Calculated properties

DFT-r2SCAN gives Au<sub>2</sub>HfZn<sub>8</sub> (space group Immm) a computed energy band gap of 0.00 eV.
r²SCAN+rVV10 predicts that C<sub>2</sub>H<sub>4</sub>ClF<sub>6</sub>OSb (space group P2<sub>1</sub>/c) has a computed energy band gap of 4.83 eV.
DFT-r2SCAN gives Co<sub>2</sub>PdTi<sub>5</sub>Zr<sub>2</sub> (space group P4/mbm) a computed energy band gap of 0.00 eV.
DFT-HSE06 gives Y2Cu2O2TeSe (space group P4mm) a computed energy band gap of 2.04 eV.
DFT-HSE06 gives NiO<sub>9</sub>P<sub>2</sub>Sb (space group Pnma) a computed energy band gap of 2.19 eV.
r²SCAN+U predicts that Ni5P6TeO24 (space group R3) has a computed energy band gap of 0.15 eV.
GW (G0W0 from r²SCAN) predicts that orthorhombic-I HfO2 (space group Pbca) has a computed energy band gap of 6.42 eV. Measurements on HfO2 (amorphous) find a band gap of 5.7 eV (electron energy loss spectroscopy).
DFT-HSE06 gives LiTeO2Cl (space group P21/m) a computed energy band gap of 3.88 eV.
DFT-r2SCAN gives Ga<sub>2</sub>InY (space group P4/mmm) a computed energy band gap of 0.00 eV.
DFT-r2SCAN predicts that Ta3VRu2 (space group Cmmm) has a computed energy band gap of 0.00 eV.
DFT-HSE06 predicts that Br<sub>6</sub>Cs<sub>2</sub>Pu (space group Fm-3m) has a computed energy band gap of 2.36 eV.
DFT-HSE06 predicts that Dy<sub>5</sub>O<sub>12</sub>Rh<sub>2</sub> (space group C2/m) (remark: 4f levels left out) has a computed energy band gap of 0.77 eV.
DFT-HSE06 predicts that Ca<sub>2</sub>O<sub>6</sub>RuY (space group P2<sub>1</sub>/c) has a computed energy band gap of 2.46 eV.
DFT-HSE06 gives Bi<sub>2</sub>O<sub>19</sub>Ta<sub>6</sub> (space group P6<sub>3</sub>/mcm) a computed energy band gap of 0.00 eV.
DFT-HSE06 gives I<sub>6</sub>MgV<sub>2</sub> (space group C2/m) a computed energy band gap of 3.73 eV.
DFT-HSE06 gives AsFe<sub>2</sub>O<sub>4</sub>Zn (space group C2/c) a computed energy band gap of 0.00 eV.